{"formula": "crystalline Mo on amorphous HfO2 with 7 O/nm² between them", "xc": "DFT (r2SCAN)", "remark": "a learned potential made the glass", "electrode work function (WF) after interface cleavage [eV]": 5.478, "work per unit area to separate the interface without relaxation [J m-2]": 2.060}
{"formula": "film of crystalline WC on amorphous ZrO2", "xc": "DFT (r2SCAN)", "remark": "a learned potential made the glass", "electrode work function (WF) after interface cleavage [eV]": 4.152, "work per unit area to separate the interface without relaxation [J m-2]": 1.678}
{"formula": "film of Nb3Cu on amorphous Al2O3", "xc": "DFT (r2SCAN)", "remark": "a learned potential made the glass", "electrode work function (WF) after interface cleavage [eV]": 3.962, "work per unit area to separate the interface without relaxation [J m-2]": 2.092}
{"formula": "film of crystalline NbAlN2 on amorphous HfO2, interfacial oxygen 4.5 nm⁻²", "xc": "DFT (r2SCAN)", "remark": "a learned potential made the glass", "electrode work function (WF) after interface cleavage [eV]": 5.807}
{"formula": "film of crystalline Ta3WC4 on amorphous HfO2, interfacial oxygen 4.5 nm⁻²", "xc": "DFT (r2SCAN)", "remark": "a learned potential made the glass", "electrode work function (WF) after interface cleavage [eV]": 6.804}
{"formula": "film of crystalline Cr3Hf on amorphous ZrO2, interfacial oxygen 4.5 nm⁻²", "xc": "DFT (r2SCAN)", "remark": "a learned potential made the glass", "electrode work function (WF) after interface cleavage [eV]": 4.009, "work per unit area to separate the interface without relaxation [J m-2]": 3.779}
{"formula": "film of crystalline Ti3WN4 on amorphous HfO2", "xc": "DFT (r2SCAN)", "remark": "a learned potential made the glass", "electrode work function (WF) after interface cleavage [eV]": 3.051, "work per unit area to separate the interface without relaxation [J m-2]": 1.862}
{"formula": "film of crystalline W3AlN4 on amorphous Al2O3", "xc": "DFT (r2SCAN)", "remark": "a learned potential made the glass", "electrode work function (WF) after interface cleavage [eV]": 4.315, "work per unit area to separate the interface without relaxation [J m-2]": 1.857}
{"formula": "largely disordered Y on amorphous HfSiO4 with 7 O/nm² between them", "xc": "DFT (r2SCAN)", "remark": "a learned potential made the glass", "electrode work function (WF) after interface cleavage [eV]": 3.040}
{"formula": "crystalline W3Ru on amorphous Al2O3", "xc": "DFT (r2SCAN)", "remark": "a learned potential made the glass", "electrode work function (WF) after interface cleavage [eV]": 4.849, "work per unit area to separate the interface without relaxation [J m-2]": 2.347}
{"formula": "film of Tc3Pt on amorphous HfSiO4", "xc": "DFT (r2SCAN)", "remark": "a learned potential made the glass", "electrode work function (WF) after interface cleavage [eV]": 4.393, "work per unit area to separate the interface without relaxation [J m-2]": 1.309}
{"formula": "film of Hf3Sn on amorphous HfO2", "xc": "DFT (r2SCAN)", "remark": "a learned potential made the glass", "electrode work function (WF) after interface cleavage [eV]": 3.635, "work per unit area to separate the interface without relaxation [J m-2]": 3.055}
{"formula": "film of Ta3Os on amorphous Al2O3", "xc": "DFT (r2SCAN)", "remark": "a learned potential made the glass", "electrode work function (WF) after interface cleavage [eV]": 3.920, "work per unit area to separate the interface without relaxation [J m-2]": 3.051}
{"formula": "film of crystalline TiWC2 on amorphous ZrO2", "xc": "DFT (r2SCAN)", "remark": "a learned potential made the glass", "electrode work function (WF) after interface cleavage [eV]": 3.790, "work per unit area to separate the interface without relaxation [J m-2]": 1.534}
{"formula": "film of IrZn on amorphous HfO2", "xc": "DFT (r2SCAN)", "remark": "a learned potential made the glass", "electrode work function (WF) after interface cleavage [eV]": 4.166, "work per unit area to separate the interface without relaxation [J m-2]": 1.430}
{"formula": "film of crystalline TiWN2 on amorphous ZrO2, interfacial oxygen 4.5 nm⁻²", "xc": "DFT (r2SCAN)", "remark": "a learned potential made the glass", "electrode work function (WF) after interface cleavage [eV]": 6.071}
{"formula": "crystalline NiRu on amorphous HfSiO4 with 2 O/nm² between them", "xc": "DFT (r2SCAN)", "remark": "a learned potential made the glass", "electrode work function (WF) after interface cleavage [eV]": 5.352, "work per unit area to separate the interface without relaxation [J m-2]": 0.995}
{"formula": "film of crystalline Ag3Pt on amorphous ZrO2, interfacial oxygen 4.5 nm⁻²", "xc": "DFT (r2SCAN)", "remark": "a learned potential made the glass", "electrode work function (WF) after interface cleavage [eV]": 5.677, "work per unit area to separate the interface without relaxation [J m-2]": 2.404}
{"formula": "largely disordered MoTl on amorphous ZrO2 with 4.5 O/nm² between them", "xc": "DFT (r2SCAN)", "remark": "a learned potential made the glass", "electrode work function (WF) after interface cleavage [eV]": 4.486}
{"formula": "In3Co on amorphous ZrO2", "xc": "DFT (r2SCAN)", "remark": "a learned potential made the glass", "electrode work function (WF) after interface cleavage [eV]": 4.042, "work per unit area to separate the interface without relaxation [J m-2]": 0.437}
{"formula": "film of crystalline ReZr on amorphous Al2O3, interfacial oxygen 2 nm⁻²", "xc": "DFT (r2SCAN)", "remark": "a learned potential made the glass", "electrode work function (WF) after interface cleavage [eV]": 3.704, "work per unit area to separate the interface without relaxation [J m-2]": 3.312}
{"formula": "film of crystalline Ti on amorphous HfSiO4, interfacial oxygen 7 nm⁻²", "xc": "DFT (r2SCAN)", "remark": "a learned potential made the glass", "electrode work function (WF) after interface cleavage [eV]": 4.132, "work per unit area to separate the interface without relaxation [J m-2]": 1.971}
{"formula": "film of crystalline Cu3Ti on amorphous HfO2", "xc": "DFT (r2SCAN)", "remark": "a learned potential made the glass", "electrode work function (WF) after interface cleavage [eV]": 3.955, "work per unit area to separate the interface without relaxation [J m-2]": 2.716}
{"formula": "crystalline Lu on amorphous Al2O3 with 2 O/nm² between them", "xc": "DFT (r2SCAN)", "remark": "a learned potential made the glass", "electrode work function (WF) after interface cleavage [eV]": 3.185, "work per unit area to separate the interface without relaxation [J m-2]": 4.378}